[HSE06 on r²SCAN geometries] low-density a-InGaZnO4 model with ρ = 5.53 g·cm⁻³, Zn atom (bonded to 5 O; to 4 O without the defect; 2.61 Å from the defect) at interstitial H (charge +1; as a hydroxyl; nearest metals Zn at 2.6 Å, In at 2.7 Å, In at 2.8 Å, Ga at 3.2 Å and Ga at 3.2 Å) (remark: such values missed their lab check; a learned potential made the glass; includes a lasting rearrangement of the glass): nuclear quadrupole coupling constant C_Q of ⁶⁷Zn = -22.4 MHz